Sc5SnTe5(100) surface [C2/m], 6.1 Å thick layer by HSE06 => calculated band gap 0.0 eV
AgBO2(001) surface [C2/c], 3.8 Å thick layer by HSE12 => calculated band gap 4.8 eV
La6In2GaGe [F222] by HSE03 => calculated band gap 0.0 eV
Y6PdBi2 [P-62m] by HSE06 => calculated band gap 0.0 eV
KNaC2(010) surface [Pnma], 5.4 Å thick layer by PBEsol => calculated band gap 3.2 eV
AuSn4(110) surface [I4_1/a], 6.6 Å thick layer by r²SCAN => calculated band gap 0.0 eV
CoAgSb2 [P-3m1] by HSE12 => calculated band gap 0.0 eV
Cd2HgMgTe4 [P1] by evGW0@PBEsol => calculated band gap 1.0 eV
La3Pt2Cu4, (001) surface slab, film thickness ca. 8 Å, Miller–Bravais indices {10-11} in the underlying hexagonal lattice by vdW-DF => calculated band gap 0.0 eV
CaH2PbO2Br2(010) surface [Cm], 9.7 Å thick layer by LDA => calculated band gap 2.8 eV
In4Ga [P-1] by LDA => calculated band gap 0.0 eV
Zr3NbC2N2(11-20) surface [R-3m], 4.8 Å thick layer by PBEsol => calculated band gap 0.0 eV